CH3CCH adsorbed on Hf/N-terminated HfN(100) by rev-vdW-DF2 (remark: the program warned about an electronic state) → nearest-neighbour C_ads–Hf_surf distance 2.27 angstrom, C–H bond length in the adsorbate 1.11 angstrom, longest intra-adsorbate C-C bond length 1.51 angstrom
CoCp2 adsorbed on fluorinated monoclinic HfO2(001), with 7.6 bridging F per nm², non-dissociative adsorption, θ = 0.95 nm⁻² by r²SCAN+rVV10 (remark: one of several forms of this termination; the surface is metastable, as it has a lower form) → shortest interfacial C-Hf bond, adsorbate C to substrate Hf 2.58 angstrom, largest change in d(Co–C) from the free to the adsorbed molecule 0.048 angstrom, largest C-C bond length change upon adsorption 0.032 angstrom